Simulation summary

We ran DFT-r2SCAN on Zn2SiS4 (I-42m) and found that its shear modulus μ is 28.9 GPa, its E-modulus is 73.0 GPa, its Poisson ratio (ν) is 0.26, its theoretical density is 3.29 g/cm3, its bulk modulus is 50.4 GPa and its AU is 1.2.
When NaAgGaCl5 (C2/c) is calculated with r²SCAN+rVV10, the CBM effective mass is 0.50 m_e.
When YRhAg2 (I4/mmm) is calculated with DFT-r2SCAN, the average Bader volume of Y is 14.0 Å^3, the average Bader volume of Rh is 21.3 Å^3 and the average Bader volume of Ag is 18.9 Å^3.
When MnRh2Ir (I4/mmm) is calculated with DFT-r2SCAN, the electronic DOS at the Fermi energy is 0.87 per eV per atom.
When SrMg3GeN4 (Cm) is calculated with DFT-r2SCAN, the hole effective mass along the b axis is 0.52 m_e and the valence-band hole effective mass at an angle of 4° to a is 5.3 m_e.
We ran DFT-r2SCAN on Au14InSn (P4/mmm) and found that its interband contribution to ε2 at 3 eV is 8.1 and its interband contribution to ε2 at 5 eV is 5.1.
We ran DFT-r2SCAN on La2TiIr4Ge3 (P-4m2) and found that its average net Bader charge per La atom is 1.59 e, its average net Bader charge per Ti atom is 1.39 e, its average net Bader charge per Ir atom is -1.25 e and its average net Bader charge per Ge atom is 0.14 e.
We ran DFT-r2SCAN on RhBiAs (P21/c) and found that its C11 is 203 GPa, its C12 is 71.3 GPa, its C13 is 66.9 GPa, its C22 is 244 GPa, its C23 is 61.4 GPa and its C33 is 203 GPa.
We ran DFT-r2SCAN on FeCoAlSi (Pmmm) and found that its Si 3p PDOS per atom integrated over occupied states is 2.8 and its DOS-weighted average of E − EF over occupied Si 3p states is -5.50 eV.
When YPdPt2Ge2 (P-3m1) is calculated with DFT-r2SCAN, the reflectance dip wavelength is 400 nm and the reflectivity at the dip wavelength is 35 %.
When Sc(TeO3)Cl (Pnma) is calculated with DFT-r2SCAN, the nearest-neighbour bond length d(Te–O) is 1.85 Å, the nearest-neighbour bond length d(Sc–O) is 2.02 Å and the nearest-neighbour bond length d(Sc–Cl) is 2.65 Å.
We ran r²SCAN+U on Mg2CoO4 (Fd-3m) and found that its average volume per atom is 10.3 Å3/atom.
We ran DFT-r2SCAN on MgZrGa2 (P4/mmm) and found that its Zr 4d partial density of states at the Fermi level per eV per Zr atom is 0.65, its Ga 4s partial density of states at the Fermi level per eV per Ga atom is 0.033 and its Ga 4p partial density of states at the Fermi level per eV per Ga atom is 0.14.
When AgRuCl4 (P-1) is calculated with r²SCAN+rVV10, the nearest-neighbour bond length d(Ru–Cl) is 2.35 Å and the nearest-neighbour bond length d(Ag–Cl) is 2.56 Å.
We ran r²SCAN+U on Mn4SiO7 (P63) and found that its C11 is 183 GPa, its C12 is 91.8 GPa, its C13 is 85.2 GPa, its C33 is 295 GPa and its C44 is 52.8 GPa.
When Fr3CrH6 (Fm-3m) is calculated with DFT-HSE06, the theoretical band-gap energy is 4.11 eV.